| Formula | Case | Theory | Remark | Free-surface segregation energy from an interstitial site in bulk W (negative if bound) (solute at its most stable site on either fracture surface) [eV] |
|---|---|---|---|---|
| N-doped Σ5 (310)[001] symmetric tilt grain boundary of bcc W | one solute per 0.79 nm² of boundary area | DFT (r2SCAN) | not checked against measurements | -3.97 |